DFT results

Task: estimate the r2SCAN result for Sr2ZrPbO6 (space group R3) (remark: doubtful).
Answer: atomic volume 14 Å³/atom

Q: What does CHGNet 0.3.0 (machine-learned potential) give for Zn2SeTe (space group P-4m2, #115)?
A: The atomic volume is 27 Å³/atom.

Q: What does SCAN give for half-Heusler ZrRhBi ((001) biaxial strain, ε = -1%)?
A: The atomic volume is 21 Å³/atom.

Q: What does GFN1-xTB (tight binding) give for Ga4AlP5 (space group R3m, #160)?
A: The atomic volume is 22 Å³/atom.

Task: estimate the PET-MAD-S 1.6 (machine-learned potential) result for Sc5Nb2O12 (space group C2/m) (-0.5% biaxial strain in the (100) plane).
Answer: atomic volume 12 Å³/atom

Q: What does PBEsol give for TiRu2CN2 (space group Cm, #8)?
A: The atomic volume is 10 Å³/atom.

Task: estimate the PET-OMAD-S+D3(BJ) (machine-learned potential) result for ZnGa2Se4 (space group P-42m, #111).
Answer: atomic volume 22 Å³/atom

Task: estimate the r2SCAN result for Ca2AuGa3 (space group Cm, #8) (-1.6% axial strain in the [001] direction).
Answer: atomic volume 21 Å³/atom

Q: What does r2SCAN give for InAl3P4 (space group Amm2, #38) (at p = 3 GPa)?
A: The atomic volume is 21 Å³/atom.

Q: What does rVV10 give for GaAlS2Se (space group Cm, #8) ((100) biaxial strain, ε = -0.5%)?
A: The atomic volume is 23 Å³/atom.

Q: What does HSE06 give for Rb5TlC2O6F2 (space group Pm)?
A: The atomic volume is 20 Å³/atom.

Q: What does r2SCAN give for KNaLiAs (space group R3m, #160)?
A: The atomic volume is 28 Å³/atom.